| Formula | System | Functional | Remark | Result |
|---|---|---|---|---|
| wurtzite AlN with Sc on 16.7% of the cation sites, with the dopants filling whole columns along c | stress-free, Al40Sc8N48 cell, single domain | r²SCAN | - | 33 component of the piezoelectric strain tensor d 9.3 pm/V; 31 component of the piezoelectric strain tensor d -3.5 pm/V; 15 component of the piezoelectric strain tensor d -2.4 pm/V; d33,f piezo coefficient of a clamped thin film (c-axis direction) 6.49 pm/V |
| wurtzite-type GaN containing Ge at 18.8% of cation sites and charge-balancing cation vacancies at 6.25% of cation sites | stress-free, Ga36Ge9N48 SQS supercell, one configuration, monodomain | r²SCAN | the same calculation in r2SCAN+rVV10 missed its lab check | 33 component of the piezoelectric strain tensor d 2.7 pm/V; 31 component of the piezoelectric strain tensor d -1.4 pm/V; 15 component of the piezoelectric strain tensor d -3.1 pm/V; d33,f piezo coefficient of a clamped thin film (c-axis direction) 2.04 pm/V |
| wurtzite Ga0.75Sc0.25N with 4.17% Gd on the cation sublattice | stress-free, Ga34Sc12Gd2N48 SQS supercell, one configuration, monodomain | r²SCAN | the same calculation in r2SCAN+rVV10 missed its lab check | 33 component of the piezoelectric strain tensor d 10.1 pm/V; 31 component of the piezoelectric strain tensor d -4.0 pm/V; 15 component of the piezoelectric strain tensor d -3.5 pm/V; d33,f piezo coefficient of a clamped thin film (c-axis direction) 6.35 pm/V |
| wurtzite BeO with Zn on 16.7% of the cation sites | stress-free, one quasi-random Be40Zn8O48 cell, single domain | HSE | not checked against measurements | 33 component of the piezoelectric strain tensor d 1.4 pm/V; 31 component of the piezoelectric strain tensor d -0.8 pm/V; 15 component of the piezoelectric strain tensor d -1.0 pm/V; d33,f piezo coefficient of a clamped thin film (c-axis direction) 1.03 pm/V |
| vacancy-compensated 12.5 cation% Y-doped HfO2 in the polar Pca21 structure (3.12% of O sites vacant, layer-by-layer dopant filling of adjoining cation planes stacked along a) | unstressed Hf28Y4O62 supercell, single-domain, long axis labelled 1, positive 3 along the polarization relative to the fluorite parent phase | LDA | not checked against measurements | 33 component of the piezoelectric strain tensor d -2.7 pm/V; 31 component of the piezoelectric strain tensor d 1.9 pm/V; 32 component of the piezoelectric strain tensor d -3.0 pm/V; 15 component of the piezoelectric strain tensor d 0.7 pm/V; 24 component of the piezoelectric strain tensor d 11.5 pm/V; d33,f piezo coefficient of a clamped thin film (c-axis direction) -3.07 pm/V |
| Pca2₁ ZrO2 with Y on 12.5% and W on 6.25% of the cation sites | fully relaxed (zero stress), one Zr26Y4W2O64 SQS realization, single ferroelectric domain, Voigt axes 1 ∥ long lattice vector and 3 ∥ P counted from fluorite | r2SCAN+rVV10 | not checked against measurements | 33 component of the piezoelectric strain tensor d -3.3 pm/V; 31 component of the piezoelectric strain tensor d -4.4 pm/V; 32 component of the piezoelectric strain tensor d -3.1 pm/V; 15 component of the piezoelectric strain tensor d -4.1 pm/V; 24 component of the piezoelectric strain tensor d 8.4 pm/V; d33,f piezo coefficient of a clamped thin film (c-axis direction) -5.51 pm/V |
| HfO2:Si (Pca2₁, Si on 3.12% of cation sites) | fully relaxed (zero stress), one Hf31SiO64 SQS realization, single ferroelectric domain, Voigt axes 1 ∥ long lattice vector and 3 ∥ P counted from fluorite | r2SCAN+rVV10 | not checked against measurements | 33 component of the piezoelectric strain tensor d -2.1 pm/V; 31 component of the piezoelectric strain tensor d -4.5 pm/V; 32 component of the piezoelectric strain tensor d -1.7 pm/V; 15 component of the piezoelectric strain tensor d -4.8 pm/V; 24 component of the piezoelectric strain tensor d 11.6 pm/V; d33,f piezo coefficient of a clamped thin film (c-axis direction) -3.74 pm/V |
| Hf0.5Zr0.5O2:Ti (Pca2₁, Ti on 12.5% of cation sites) | fully relaxed (zero stress), one Hf14Zr14Ti4O64 SQS realization, single ferroelectric domain, Voigt axes 1 ∥ long lattice vector and 3 ∥ P counted from fluorite | GGA-PBEsol | not checked against measurements; uncertain, as one strain is very soft; functionals disagree widely | 33 component of the piezoelectric strain tensor d -3.2 pm/V |
| wurtzite Al0.75Sc0.25N with 4.17% La on the cation sublattice | stress-free, Al34Sc12La2N48 SQS supercell, one configuration, monodomain | LDA | the same calculation in r2SCAN+rVV10 missed its lab check | 33 component of the piezoelectric strain tensor d 17.0 pm/V; 31 component of the piezoelectric strain tensor d -6.6 pm/V; 15 component of the piezoelectric strain tensor d -4.5 pm/V; d33,f piezo coefficient of a clamped thin film (c-axis direction) 9.75 pm/V |
| Pca2₁ ZrO2 with Mg on 3.12% and Mo on 3.12% of the cation sites | fully relaxed (zero stress), one Zr30MgMoO64 SQS realization, single ferroelectric domain, Voigt axes 1 ∥ long lattice vector and 3 ∥ P counted from fluorite | LDA | not checked against measurements | 33 component of the piezoelectric strain tensor d -3.5 pm/V; 31 component of the piezoelectric strain tensor d -1.9 pm/V; 32 component of the piezoelectric strain tensor d -2.8 pm/V; 15 component of the piezoelectric strain tensor d -2.6 pm/V; 24 component of the piezoelectric strain tensor d 9.7 pm/V; d33,f piezo coefficient of a clamped thin film (c-axis direction) -5.08 pm/V |
| polar orthorhombic (Pca21) HfO2 with In on 18.8% of the cation sites and compensating vacancies on 4.69% of the O sites | stress-free, one quasi-random Hf26In6O61 cell, single domain, axis 1 the long one and 3 along the polarization as counted from fluorite | LDA | not checked against measurements; the polar phase is strongly distorted; functionals disagree widely | 33 component of the piezoelectric strain tensor d 1.5 pm/V; d33,f piezo coefficient of a clamped thin film (c-axis direction) 2.24 pm/V |
| polar orthorhombic HfO2 (space group 29) with cation-site Ca at 3.12% and compensating O vacancies on 1.56% of the O sublattice | fully relaxed (zero stress), one Hf31CaO63 SQS realization, single ferroelectric domain, Voigt axes 1 ∥ long lattice vector and 3 ∥ P counted from fluorite | LDA | not checked against measurements | 33 component of the piezoelectric strain tensor d -2.4 pm/V; 31 component of the piezoelectric strain tensor d -0.9 pm/V; 32 component of the piezoelectric strain tensor d -2.2 pm/V; 15 component of the piezoelectric strain tensor d -1.4 pm/V; 24 component of the piezoelectric strain tensor d 7.2 pm/V; d33,f piezo coefficient of a clamped thin film (c-axis direction) -3.44 pm/V |
| wurtzite ZnO with Ge on 4.17% of the cation sites and compensating vacancies on 4.17% of the cation sites | stress-free, one quasi-random Zn44Ge2O48 cell, single domain | GGA-PBEsol | the same calculation in r2SCAN+rVV10 missed its lab check; the gap is narrow, which makes responses unsure | 33 component of the piezoelectric strain tensor d 12.7 pm/V; 31 component of the piezoelectric strain tensor d -6.4 pm/V; 15 component of the piezoelectric strain tensor d -13.5 pm/V; d33,f piezo coefficient of a clamped thin film (c-axis direction) 6.48 pm/V |
| wurtzite AlN with 4.17% Be and 4.17% Si on the cation sublattice | stress-free, Al44Be2Si2N48 SQS supercell, one configuration, monodomain | GGA-PBEsol | the same calculation in r2SCAN+rVV10 missed its lab check | 33 component of the piezoelectric strain tensor d 5.8 pm/V; 31 component of the piezoelectric strain tensor d -2.4 pm/V; 15 component of the piezoelectric strain tensor d -2.8 pm/V; d33,f piezo coefficient of a clamped thin film (c-axis direction) 4.35 pm/V |
| polar orthorhombic Hf0.5Zr0.5O2 (space group 29) with cation-site Ga at 18.8% and compensating O vacancies on 4.69% of the O sublattice | fully relaxed (zero stress), one Hf13Zr13Ga6O61 SQS realization, single ferroelectric domain, Voigt axes 1 ∥ long lattice vector and 3 ∥ P counted from fluorite | GGA-PBEsol | not checked against measurements | 33 component of the piezoelectric strain tensor d -4.2 pm/V; 31 component of the piezoelectric strain tensor d -0.5 pm/V; 32 component of the piezoelectric strain tensor d -1.9 pm/V; 15 component of the piezoelectric strain tensor d 0.0 pm/V; 24 component of the piezoelectric strain tensor d 7.8 pm/V; d33,f piezo coefficient of a clamped thin film (c-axis direction) -4.95 pm/V |
| wurtzite Ga0.75Sc0.25N with 4.17% In on the cation sublattice | stress-free, Ga34Sc12In2N48 SQS supercell, one configuration, monodomain | GGA-PBEsol | the same calculation in r2SCAN+rVV10 missed its lab check | 33 component of the piezoelectric strain tensor d 9.4 pm/V; 31 component of the piezoelectric strain tensor d -3.9 pm/V; 15 component of the piezoelectric strain tensor d -3.7 pm/V; d33,f piezo coefficient of a clamped thin film (c-axis direction) 5.89 pm/V |
| wurtzite GaN with O on 12.5% of the anion sites and compensating vacancies on 4.17% of the cation sites | stress-free, Ga46N42O6 cell, single domain | LDA | the same calculation in r2SCAN+rVV10 missed its lab check | 33 component of the piezoelectric strain tensor d 3.1 pm/V; 31 component of the piezoelectric strain tensor d -1.7 pm/V; 15 component of the piezoelectric strain tensor d -3.8 pm/V; d33,f piezo coefficient of a clamped thin film (c-axis direction) 2.25 pm/V |
| Pca2_1 ZrO2:(La,Al) with 6.25% La and 6.25% Al on the cation sublattice and 3.12% charge-compensating V_O on the O sublattice | fully relaxed (zero stress), one Zr28La2Al2O62 SQS realization, single ferroelectric domain, Voigt axes 1 ∥ long lattice vector and 3 ∥ P counted from fluorite | r²SCAN | not checked against measurements; the polar phase is strongly distorted | 33 component of the piezoelectric strain tensor d -2.0 pm/V; 31 component of the piezoelectric strain tensor d 5.8 pm/V; 32 component of the piezoelectric strain tensor d -9.5 pm/V; 15 component of the piezoelectric strain tensor d 0.9 pm/V; 24 component of the piezoelectric strain tensor d 20.7 pm/V; d33,f piezo coefficient of a clamped thin film (c-axis direction) -3.52 pm/V |
| Pca2_1 ZrO2:(La,Ga) with 6.25% La and 6.25% Ga on the cation sublattice and 3.12% charge-compensating V_O on the O sublattice | fully relaxed (zero stress), one Zr28La2Ga2O62 SQS realization, single ferroelectric domain, Voigt axes 1 ∥ long lattice vector and 3 ∥ P counted from fluorite | HSE | not checked against measurements; the polar phase is strongly distorted | 33 component of the piezoelectric strain tensor d -0.4 pm/V; 31 component of the piezoelectric strain tensor d 2.0 pm/V; 32 component of the piezoelectric strain tensor d -6.2 pm/V; 15 component of the piezoelectric strain tensor d -3.3 pm/V; 24 component of the piezoelectric strain tensor d 16.1 pm/V; d33,f piezo coefficient of a clamped thin film (c-axis direction) -2.10 pm/V |
| wurtzite AlN with 16.7% Dy on the cation sublattice | stress-free, Al40Dy8N48 SQS supercell, one configuration, monodomain | LDA | the same calculation in r2SCAN+rVV10 missed its lab check | 33 component of the piezoelectric strain tensor d 10.6 pm/V; 31 component of the piezoelectric strain tensor d -4.6 pm/V; 15 component of the piezoelectric strain tensor d -4.5 pm/V; d33,f piezo coefficient of a clamped thin film (c-axis direction) 6.62 pm/V |
| wurtzite ZnO with Be on 4.17% of the cation sites | stress-free, one quasi-random Zn46Be2O48 cell, single domain | GGA-PBEsol | the same calculation in r2SCAN+rVV10 missed its lab check | 33 component of the piezoelectric strain tensor d 11.0 pm/V; 31 component of the piezoelectric strain tensor d -5.6 pm/V; 15 component of the piezoelectric strain tensor d -12.9 pm/V; d33,f piezo coefficient of a clamped thin film (c-axis direction) 5.48 pm/V |
| polar orthorhombic (Pca21) HfO2 with Dy on 12.5% of the cation sites and compensating vacancies on 3.12% of the O sites | stress-free, one quasi-random Hf28Dy4O62 cell, single domain, axis 1 the long one and 3 along the polarization as counted from fluorite | r2SCAN+rVV10 | not checked against measurements | 33 component of the piezoelectric strain tensor d -1.2 pm/V; 31 component of the piezoelectric strain tensor d 2.3 pm/V; 32 component of the piezoelectric strain tensor d -3.3 pm/V; 15 component of the piezoelectric strain tensor d 4.6 pm/V; 24 component of the piezoelectric strain tensor d 8.3 pm/V; d33,f piezo coefficient of a clamped thin film (c-axis direction) -1.69 pm/V |
| wurtzite GaN with 4.17% Zn and 2.08% Ta on the cation sublattice | stress-free, Ga45Zn2TaN48 SQS supercell, one configuration, monodomain | r2SCAN+rVV10 | this method missed its lab check | 33 component of the piezoelectric strain tensor d 2.9 pm/V; 31 component of the piezoelectric strain tensor d -1.5 pm/V; 15 component of the piezoelectric strain tensor d -3.2 pm/V; d33,f piezo coefficient of a clamped thin film (c-axis direction) 2.13 pm/V |
| wurtzite AlN with La on 25% of the cation sites, with the dopants filling whole columns along c | stress-free, Al36La12N48 cell, single domain | r²SCAN | the same calculation in r2SCAN+rVV10 missed its lab check | 33 component of the piezoelectric strain tensor d 3.2 pm/V; 31 component of the piezoelectric strain tensor d -1.7 pm/V; 15 component of the piezoelectric strain tensor d -6.8 pm/V; d33,f piezo coefficient of a clamped thin film (c-axis direction) 2.37 pm/V |
| Pca2_1 Hf0.5Zr0.5O2:(Gd,Ce) with 6.25% Gd and 3.12% Ce on the cation sublattice and 1.56% charge-compensating V_O on the O sublattice | fully relaxed (zero stress), one Zr15Hf14Gd2CeO63 SQS realization, single ferroelectric domain, Voigt axes 1 ∥ long lattice vector and 3 ∥ P counted from fluorite | LDA | not checked against measurements | 33 component of the piezoelectric strain tensor d -3.1 pm/V; 31 component of the piezoelectric strain tensor d 0.6 pm/V; 32 component of the piezoelectric strain tensor d -3.1 pm/V; 15 component of the piezoelectric strain tensor d -0.3 pm/V; 24 component of the piezoelectric strain tensor d 9.4 pm/V; d33,f piezo coefficient of a clamped thin film (c-axis direction) -4.03 pm/V |
| polar orthorhombic ZrO2 (space group 29) with cation-site Er at 12.5% and compensating O vacancies on 3.12% of the O sublattice | fully relaxed (zero stress), one Zr28Er4O62 SQS realization, single ferroelectric domain, Voigt axes 1 ∥ long lattice vector and 3 ∥ P counted from fluorite | r2SCAN+rVV10 | not checked against measurements; a more distorted form of the stress-free polar phase is lower | 33 component of the piezoelectric strain tensor d -2.0 pm/V; 31 component of the piezoelectric strain tensor d 1.0 pm/V; 32 component of the piezoelectric strain tensor d -3.3 pm/V; 15 component of the piezoelectric strain tensor d 0.4 pm/V; 24 component of the piezoelectric strain tensor d 10.8 pm/V; d33,f piezo coefficient of a clamped thin film (c-axis direction) -2.81 pm/V |
| wurtzite ZnS with Mg on 8.33% of the cation sites | stress-free, one quasi-random Zn44Mg4S48 cell, single domain | LDA | not checked against measurements | 33 component of the piezoelectric strain tensor d 2.7 pm/V; 31 component of the piezoelectric strain tensor d -1.6 pm/V; 15 component of the piezoelectric strain tensor d -4.3 pm/V; d33,f piezo coefficient of a clamped thin film (c-axis direction) 1.57 pm/V |
| Pca2₁ Hf0.5Zr0.5O2 with Sc on 12.5% and Nb on 12.5% of the cation sites | fully relaxed (zero stress), one Hf12Zr12Sc4Nb4O64 SQS realization, single ferroelectric domain, Voigt axes 1 ∥ long lattice vector and 3 ∥ P counted from fluorite | LDA | not checked against measurements | 33 component of the piezoelectric strain tensor d -2.7 pm/V; 31 component of the piezoelectric strain tensor d -2.2 pm/V; 32 component of the piezoelectric strain tensor d -2.4 pm/V; 15 component of the piezoelectric strain tensor d -2.8 pm/V; 24 component of the piezoelectric strain tensor d 8.6 pm/V; d33,f piezo coefficient of a clamped thin film (c-axis direction) -4.27 pm/V |
| wurtzite AlN with 8.33% Mg and 8.33% Hf on the cation sublattice | stress-free, Al40Mg4Hf4N48 SQS supercell, one configuration, monodomain | LDA | the same calculation in r2SCAN+rVV10 missed its lab check | 33 component of the piezoelectric strain tensor d 10.6 pm/V; 31 component of the piezoelectric strain tensor d -4.1 pm/V; 15 component of the piezoelectric strain tensor d -3.3 pm/V; d33,f piezo coefficient of a clamped thin film (c-axis direction) 7.14 pm/V |
| wurtzite Al0.75Sc0.25N with 2.08% Mg and 2.08% Hf on the cation sublattice | stress-free, Al34Sc12HfMgN48 SQS supercell, one configuration, monodomain | LDA | the same calculation in r2SCAN+rVV10 missed its lab check | 33 component of the piezoelectric strain tensor d 20.7 pm/V; 31 component of the piezoelectric strain tensor d -7.6 pm/V; 15 component of the piezoelectric strain tensor d -3.0 pm/V; d33,f piezo coefficient of a clamped thin film (c-axis direction) 11.35 pm/V |
| polar orthorhombic (Pca21) HfO2 with N on 1.56% of the anion sites and F on 1.56% of the anion sites | stress-free, Hf32O62NF cell, single domain, axis 1 the long one and 3 along the polarization as counted from fluorite | HSE | not checked against measurements | 33 component of the piezoelectric strain tensor d -1.4 pm/V; 31 component of the piezoelectric strain tensor d -3.8 pm/V; 32 component of the piezoelectric strain tensor d -1.5 pm/V; 15 component of the piezoelectric strain tensor d -3.4 pm/V; 24 component of the piezoelectric strain tensor d 5.3 pm/V; d33,f piezo coefficient of a clamped thin film (c-axis direction) -2.83 pm/V |
| Pca2₁ ZrO2 with La on 6.25% and Nb on 6.25% of the cation sites | fully relaxed (zero stress), one Zr28La2Nb2O64 SQS realization, single ferroelectric domain, Voigt axes 1 ∥ long lattice vector and 3 ∥ P counted from fluorite | GGA-PBEsol | not checked against measurements | 33 component of the piezoelectric strain tensor d -3.4 pm/V; 31 component of the piezoelectric strain tensor d -3.7 pm/V; 32 component of the piezoelectric strain tensor d -2.5 pm/V; 15 component of the piezoelectric strain tensor d -3.8 pm/V; 24 component of the piezoelectric strain tensor d 11.2 pm/V; d33,f piezo coefficient of a clamped thin film (c-axis direction) -5.45 pm/V |